At the r2SCAN meta-GGA level, monoclinic Zr₅HfN₆ (C2/m, No. 12) shows a ρ × λ (worst axis) of 8.56 ×10⁻¹⁶ Ω m².
At the r2SCAN+rVV10 level, RuSnSb6 (C2/m) shows a plasma energy of 1.75 eV, a Fermi velocity vF (rms) of 3.51 ×10⁵ m/s, a bulk resistivity × electron mean free path of 64.0 ×10⁻¹⁶ Ω m², a lowest plasma frequency ωp of 1.12 eV, a max. plasma freq. of 2.30 eV and a ρλ product along the best axis of 40.2 ×10⁻¹⁶ Ω m².